DFT results

MS2 predicts that CuCo2Al3 (space group P4/mmm) has a calculated band gap of 0.00 eV. HSE06 predicts that CaMgSeS (space group Amm2) ([010] axis strained by -3.6%, remaining dimensions unchanged) has a calculated band gap of 3.61 eV. HSE06 predicts that TaRuN (space group P4/nmm) has a calculated band gap of 0.00 eV. OFR2 gives Mg2La2Pd (space group I4/mmm) (constrained to the Mg2Sc2Pd lattice) a calculated band gap of 0.00 eV. HSE12s gives NiPdZn2As2 (space group P-4m2) (uniaxial strain ∥ [100]: -0.75%) a calculated band gap of 0.00 eV. PBEsol gives ordered Ba0.125Sr0.875Si2 (space group Pm) a calculated band gap of 0.49 eV. HSE06 predicts that AuIrO2 (space group P63/mmc) has a calculated band gap of 1.97 eV. Measurements on unstrained CdGa2Se4 (I-4) find a band gap of 2.43 eV (single crystal, photoelectric measurements). RS-DDH gives CdGa2Se4 (space group P-42m) (constrained to the CdGa2S4 lattice) a calculated band gap of 2.36 eV.